When the reaction MoCl5 → MoCl4* + Cl* at a full inhibitor layer of acetone (bound by acetone → C3H5O* + ½ H2; 4.7 per nm²), less one molecule per cell, on clean W(110) (1.48 nm² cell) is calculated with r2SCAN+rVV10 (remark: the inhibitors move aside, over an unknown barrier), the Bader charge of the reacting Mo atom at the transition state is 1.40 e and the Bader charge of the reacting Cl atom at the transition state is -0.60 e.
When the reaction Ru(EtCp)2 → C14H17Ru* + H* (by C-H scission, on the surface's metal atoms; Ru(EtCp)2 = bis(ethylcyclopentadienyl)ruthenium) at a full inhibitor layer of (dimethylamino)trimethylsilane (bound by SiMe3(NMe2) → SiC3H9* + C2H6N*; 1.1 per nm²) on Mo(110), with half a layer of O in threefold hollows (2×1) (1.82 nm² cell) is calculated with r2SCAN+rVV10 (remark: an unconfirmed saddle; the inhibitors move aside, over an unknown barrier), the Bader charge of the reacting Mo atom at the transition state is 0.59 e, the Bader charge of the reacting C atom at the transition state is -0.35 e and the Bader charge of the reacting H atom at the transition state is -0.16 e.
When the reaction MoOCl3* + H2 → MoHCl3(OH)* on TiN(111), with a full layer of O in the places of the next N, and H on one O in three, carrying the product of O-H* + MoOCl4 → O-MoOCl3* + HCl (0.93 nm² cell) is calculated with r2SCAN+rVV10 (remark: other bonds change too; the precursor's own reaction is doubtful), the Bader charge of the reacting Mo atom at the transition state is 1.95 e and the Bader charge of the reacting O atom at the transition state is -1.14 e.
We ran r2SCAN+rVV10 on the reaction MoCl5 → MoCl4* + Cl* at a full inhibitor layer of (dimethylamino)trimethylsilane (bound by SiMe3(NMe2) → SiC3H9* + C2H6N*; 1.1 per nm²), less one molecule per cell, on (0001) face of ruthenium with atomic oxygen adsorbed in one of every four hcp hollows (2×2 periodicity) (1.76 nm² cell) (remark: an unconfirmed saddle; other bonds change too) and found that its Bader charge of the reacting Mo atom at the transition state is 1.60 e and its Bader charge of the reacting Cl atom at the transition state is -0.49 e.